{"compound": "Cl-covered InP(110) at a coverage of 1.4 Cl atoms/nm², starting from the clean surface", "system": "reaction HCl(g) → Cl(surface) + 1/2 H2(g), surface unit cell of 1.47 nm²", "method": "HSE06//r2SCAN+rVV10", "remark": "r2SCAN+rVV10 missed its lab check on metals", "cumulative average reaction energy up to this coverage, starting from zero [eV]": -0.51}
{"compound": "bare Cu(110) following chlorine adsorption, 5.6 × 10¹⁴ cm⁻² Cl added", "system": "reaction HCl(g) → Cl(surface) + 1/2 H2(g), surface unit cell of 0.72 nm²", "method": "rev-vdW-DF2//r2SCAN+rVV10", "remark": "r2SCAN+rVV10 missed its lab check", "cumulative average reaction energy up to this coverage, starting from zero [eV]": -1.36}
{"compound": "rearranged, initially bare monoclinic HfO₂(001) surface in which 2.8 O atoms per nm² have each been replaced by 2 Cl", "system": "reaction O(surface) + 2 HCl(g) → 2 Cl(surface) + H2O(g), surface unit cell of 1.05 nm²", "method": "r2SCAN+rVV10", "remark": "not checked against measurements; a rebuilt layer, which a real surface needn't reach", "cumulative average reaction energy up to this coverage, starting from zero [eV]": -2.00, "average ΔE of reaction over the coverage range from 0.9 per nm² to the present coverage [eV]": -1.49}
{"compound": "Si₀.₅Ge₀.₅(100)-(2×1) with one Cl per dimer atom, after substituting F for 0.8 Cl per nm²", "system": "reaction Cl(surface) + 1/2 F2(g) → F(surface) + 1/2 Cl2(g), surface unit cell of 1.23 nm²", "method": "rev-vdW-DF2//r2SCAN+rVV10", "remark": "r2SCAN+rVV10 missed its lab check on metals; one random arrangement of the alloy", "cumulative average reaction energy up to this coverage, starting from zero [eV]": -1.98}
{"compound": "rearranged form of bare C54-TiSi2(001), after adsorbing 7.7 Cl per nm²", "system": "reaction 1/2 Cl2(g) → Cl(surface), 1.57 nm² cell", "method": "r2SCAN+rVV10", "remark": "not checked against measurements; a rebuilt layer, which a real surface needn't reach", "cumulative average reaction energy up to this coverage, starting from zero [eV]": -2.45, "average ΔE of reaction over the coverage range from 5.1 per nm² to the present coverage [eV]": -1.76}
{"compound": "fluorinated α-Al₂O₃ (0001) slab, 15.3 bridging F per nm², 1.5 O per nm² replaced by 2 F each", "system": "reaction O(surface) + F2(g) → 2 F(surface) + 1/2 O2(g), surface unit cell of 1.37 nm²", "method": "rev-vdW-DF2//r2SCAN+rVV10", "remark": "not checked against measurements; a rebuilt layer, which a real surface needn't reach", "cumulative average reaction energy up to this coverage, starting from zero [eV]": -3.11}
{"compound": "initially bare RuAl(110), after adsorbing 12.0 H per nm²", "system": "reaction H(g) → H(surface), 1.00 nm² cell", "method": "r2SCAN+rVV10", "remark": "this method missed its lab check; r2SCAN+rVV10's magnetism here may be an artefact", "cumulative average reaction energy up to this coverage, starting from zero [eV]": -3.05}
{"compound": "bare Mo(100) following sulfur adsorption, 15.2 × 10¹⁴ cm⁻² S added", "system": "reaction 1/2 S2(g) → S(surface), surface unit cell of 0.79 nm²", "method": "rev-vdW-DF2//r2SCAN+rVV10", "remark": "r2SCAN+rVV10 missed its lab check; a rebuilt layer, which a real surface needn't reach; r2SCAN+rVV10's magnetism here may be an artefact", "cumulative average reaction energy up to this coverage, starting from zero [eV]": -2.90, "average ΔE of reaction over the coverage range from 10.1 per nm² to the present coverage [eV]": -1.51}